Simulation summary

VFe2Pt9 (P4/mmm); DFT (r2SCAN); magnetic moment per atom: 0.94 μ_B/atom